First-principles data

## ZnGeO3 (Pnma)
r2SCAN shifted to the HSE06 gap results
long-wavelength refractive index: 1.99
optical dielectric constant: 3.95
n(589 nm): 2.02
double refraction at long wavelengths: 0.008
birefringence at a wavelength of 589 nm: 0.010
Vd: 43

## HfCuP2 (P4/nmm, no. 129)
r2SCAN meta-GGA results
plasma frequency ωp: 5.02 eV
√⟨v_F²⟩: 6.90 ×10⁵ m/s
resistivity–mean free path product (ρλ): 14.5 ×10⁻¹⁶ Ω m²
smallest intraband plasma frequency: 2.89 eV
maximum Drude plasma frequency: 5.80 eV
resistivity–mean free path product along the best axis: 11.0 ×10⁻¹⁶ Ω m²

## HfCoB4 (Pbam)
r2SCAN meta-GGA results
remark: metallic, and in good metals electrons carry most of the heat
Pugh's ratio B/G: 1.46
longitudinal wave speed cL: 7.55 km s⁻¹
shear-wave speed cs: 4.52 km s⁻¹
Debye velocity: 5.00 km s⁻¹
characteristic Debye temperature Θ: 728 K
κL,min: 2.2 W/(m K)

## Tl6RuF12 (P-1, no. 2)
r2SCAN meta-GGA results
computed minimum direct band gap: 0.85 eV
computed band gap with SOC: 0.81 eV